Calculated properties

When Al substituting for Si at the tetragonal WSi$_2$(110)/Ti-terminated TiN(111) coincidence interface (1 solute per 0.71 nm², 4:9 surface unit cell match, twist angle 0.2°, TiN strain 1.2% and 0.4%) is calculated with RPBE (remark: the same calculation in r2SCAN missed its lab check; an idealized interface, with no sites tried inside the TiN; the conductor would break within itself first), the change in Griffith work of interfacial separation per solute atom (Rice-Wang, negative if embrittling), solute on the TiN fracture surface is 1.16 eV. We ran scalar-relativistic PBE0 on a pair of neutral Ca and Cu atoms in vacuum (head-on impact, CM-frame energies, lowest electronic state obtained) (remark: not checked against measurements) and found that its turning-point distance for a collision energy of 1 eV is 1.886 Å, its turning-point distance for a collision energy of 3 eV is 1.711 Å, its turning-point distance for a collision energy of 10 eV is 1.444 Å, its turning-point distance for a collision energy of 30 eV is 1.196 Å, its turning-point distance for a collision energy of 100 eV is 0.930 Å and its turning-point distance for a collision energy of 300 eV is 0.707 Å. We ran PBE0-D3(BJ)/SMD//B3LYP-D4 on the aqueous oxidation of the Si-Si bond of Si(SiH3)(OH)2-SiH3 (a cluster model of silicon) by H2O2 with F⁻ (3 additional explicit water molecules, 1 M preassociated etchant, stepwise oxidation) (remark: this method missed its lab check; the change with temperature is unreliable) and found that its log10 of the Eyring rate constant per bond (s⁻¹) at 80 °C and 1 M preassociated etchant is 3.5. We ran r2SCAN+rVV10 on polar orthorhombic (Pca21) ZrO2 with Si on 3.12% of the cation sites and uncompensated vacancies on 3.12% of the O sites (stress-free, one quasi-random Zr31SiO62 cell) (remark: not checked against measurements) and found that its mean static k value at fixed strain is 25.7, its tr(ε$_∞$)/3 is 5.51, its static relative permittivity ε$_r$ along the long axis a at constant strain is 21.5, its static relative permittivity ε$_r$ along the b axis at constant strain is 27.3 and its static dielectric constant along the polar c axis at fixed strain is 28.2. When Mo(CO)6 adsorbed on a full inhibitor layer of (dimethylamino)dimethyl(octyl)silane (bound by SiMe2(nOct)(NMe2) + H* → SiC10H23* + C2H7N; 2.7 per nm²) on amorphous Al2O3 with 7.2 OH per nm² (1.11 nm² cell) is calculated with transition-state theory on optB88-vdW//r2SCAN+rVV10 (remark: not checked against measurements; one patch of a glass that a learned potential made; the slab has a lower form; with estimated vibrations), the Arrhenius activation energy of molecular desorption at 250 °C is 0.94 eV, the log10(k$_{des}$/s⁻¹) for molecular desorption at 150 °C is 5.2, the log10(k$_{des}$/s⁻¹) for molecular desorption at 250 °C is 7.3 and the log10(k$_{des}$/s⁻¹) for molecular desorption at 350 °C is 8.8. When the breaking of the Si-C bond by H2O attack on Si(OSiH$_3$)(OH)$_2$-CH$_3$ (a molecular model of low-k organosilicate) in aqueous media (neat H₂O, associative path, 3 added explicit H₂O) is calculated with PBE0-D3(BJ)/SMD//B3LYP-D4 (remark: this method missed its lab check; in ωB97M-V/SMD it lies below a neighboring minimum, so is no barrier from that side), the free energy of activation from the separated reactants to the first transition state at 25 °C (Si–O bond formation with 2 hydrogen transfers) is 96.1 kJ mol⁻¹. When an ordered monolayer of the silanetriol C4H12O3Si (O-H* + R-Si(OH)3 → O-Si(OH)2R* + H2O, R = butyl) on (101) surface of α-cristobalite SiO$_2$ with a single-silanol density of 4.9 nm⁻² (Γ = 4.9 molecules nm⁻², 2/cell) is calculated with BEEF-vdW on rev-vdW-DF2 geometries (remark: not checked against measurements; the silanes aren't cross-linked), the per-molecule reaction energy ΔE$_r$ (from the uncoated surface and gaseous reactant, ΔE$_r$ < 0 favorable) is -0.73 eV. We ran PBEsol ΔSCF on r2SCAN+rVV10 geometries on an Al atom (in C3H10AlN; bonded to H and N, and to Ni and Si of the surface) of reacted AlH3(NMe3) (split into C3H11AlN (on Ni and Si) and H (on Si)) on clean (010)-oriented NiSi surface (Pnma convention, b shorter than a and c) (0.89 nm⁻² coverage) (remark: its lab check passed, but had no case like this; the thin slab distorts; the surface is metastable, as it has a lower form; its calibration, in a metal, may not carry over; other products may be lower) and found that its Al 2p3/2 binding energy (referenced to the Fermi level, calibrated to one measured line) is 73.51 eV. We ran LC-ωPBE-D3(BJ)/SMD//B3LYP-D4 with no outer waters on the formation of [In(C$_2$H$_8$N$_2$)$_2$(H$_2$O)$_2$]³⁺ from [In(C$_2$H$_8$N$_2$)(H$_2$O)$_4$]³⁺ and C$_2$H$_8$N$_2$ in aqueous solution with release of 2 H$_2$O (ligand, in any protonation state: ethylenediamine) (remark: the same calculation in ωB97M-V/SMD missed its lab check; the method's mean absolute error on like measurements is 8.8 log units) and found that its lg K for complex formation at 25 °C is 17.4. We ran PBEsol on polar orthorhombic (Pca21) ZrO2 with La on 6.25% of the cation sites, compensating vacancies on 1.56% of the O sites and uncompensated vacancies on 1.56% of the O sites (stress-free, one quasi-random Zr30La2O62 cell) (remark: not checked against measurements) and found that its computed energy gap (counting any defect levels) is 0.31 eV. We ran DD-RSH-CAM on N-site O in h-boron nitride (P6$_3$/mmc) (remark: a charge may not be stable; this method missed its lab check) and found that its charge-state transition level (+1/0) referenced to the VBM is 5.53 eV, its charge-state transition level (+1/0) under the CBM is 1.20 eV, its charge-state transition level (0/-1) referenced to the VBM is 5.65 eV and its charge-state transition level (0/-1) under the CBM is 1.08 eV. In the lab, BN (hexagonal, P63/mmc) shows a defect level below the conduction band of 0.56 eV (for O, donor, O on N site, temperature-dependent resistivity). We ran r²SCAN on Mg on Zn's site next to Sn on Ga's site in InGaZnO4 (P2/m) (Ga and Zn ordered in rows, charge +1) (remark: such values missed their lab check) and found that its initial-state O 1s core-level binding energy shift relative to the pristine crystal for an atom 3.5 Å from the defect center (higher value of 2 inequivalent site types at that distance) is 0.75 eV.